DFT results

| compound | space group | system | functional | remark | result |
|---|---|---|---|---|---|
| Co1 Ni3(100) | I4/mmm | 6.9 Å thick layer | GGA-PBEsol | - | net spin moment 0.94 μ_B/atom |
| Bi1 S2 Sb3 Te4 | Cm | - | PBE+D3(BJ) | - | calculated energy of the lowest unoccupied state relative to the highest occupied state 0.100 eV |
| Zr6CN5 | P-3m1 | neutral C interstitial, 36-atom cell, from the pure elements | GGA-PBEsol | - | energy of formation 4.25 eV |
| MgCdSe2 | I-42d | (110) surface, 4.2 Å film | PBE+D3 | doubtful: it includes the strain energy of another functional's geometry | surface energy γ 0.47 J/m2 |